Simulation summary

At the DFT-PBEsol level, Hf<sub>4</sub>Nb<sub>2</sub>C<sub>3</sub>N<sub>3</sub> [No. 6] shows an energy of formation of -1.40 eV/atom.
According to PET-OMAD-S (machine-learned potential), In2GaN3 [Cmc21] has an energy of formation of -0.20 eV/atom.